First-principles data

the hexagonal As1 N2 S1 Zr4 (11-20) surface [P-6m2, No. 187] (d_slab = 8.4 Å) was studied in DFT (r2SCAN), where its surface energy equals 1.76 J/m2.